Simulation summary

Ca2Ga2Al2Se7S (Pm) by DD-r2SCANH → calculated band-gap energy 2.51 eV
GeTaTi (Fmmm) by PET-MAD-S 1.6 (machine-learned potential) (remark: without LO-TO splitting) → highest Γ-point phonon frequency 313 1/cm
Al3GaLuTi2 (Fmm2) by r2SCAN meta-GGA → calculated density 5.670 g/cm³, mean nearest-neighbour (NN) spacing 2.696 Å, lattice parameter a 5.404 Å, b 9.520 Å, c-axis length 9.594 Å, avg. distance from Ga to its 9 NNs 2.785 Å
As4Ga3In4P3 (R3m), uniaxial strain ∥ [0001]: -1.5% by r2SCAN meta-GGA → calculated band-gap energy 0.41 eV
Ga2PSb (R3m) by HSE06 hybrid DFT → calculated band-gap energy 0.19 eV
Ni3YZn2 (Cmmm) by r2SCAN meta-GGA → ρ(300 K) 19.0 μΩ-cm
C3Ge2 (C2/m) by r2SCAN meta-GGA → heat of formation 0.96 eV per atom
H6Li2O6Pt (P-3), (0001) biaxial strain, ε = -0.75% by HSE06+D3 → volume per atom 7.2 A^3/atom